r²SCAN gives monoclinic Sc₅Co₂ in #15 a mean imaginary dielectric constant ε₂ due to interband transitions at wavelengths of 800 to 2500 nm of 33.
r²SCAN predicts that Ta5Nb in Cmmm has a formation enthalpy of 0.0 eV atom⁻¹.
r²SCAN gives tetragonal NbWRhIr in #119 a ρλ figure of merit along the worst transport axis of 9.06 ×10⁻¹⁶ Ω m².
r²SCAN gives monoclinic Mg₂PtGa₂ in #12 a colour parameter L* of 85, an a* (CIELAB colour) of -1, a yellowness (b*) of 10 and a C* (CIELAB color) of 10.
r2SCAN+rVV10 predicts that trigonal CsBiSnBr₆ in #149 has an electron effective mass of 0.86 mₑ.
r²SCAN gives tetragonal URhGa₅ in #123 an average net Bader charge per U atom of 1.23 e, an average net Bader charge per Rh atom of -1.06 e and an average net Bader charge per Ga atom of -0.03 e.
r2SCAN+rVV10 gives monoclinic Ba₂Ga₃Bi₂ in #12 a λ at the reflectance dip of 560 nm and a reflectance at the dip of 47 %.
r2SCAN+rVV10 gives rhombohedral K₃LiU₃S₈ in #166 a per-atom electron population of the occupied K(3p) states of 6.0, a band center ε_3p − E_VBM of occupied K states of -14.30 eV, a per-atom electron population of the occupied U(6d) states of 2.4, a per-atom electron population of the occupied U(5f) states of 2.9, a band center ε_5f − E_VBM of occupied U states of -0.99 eV and a per-atom electron population of the occupied S(3p) states of 4.7.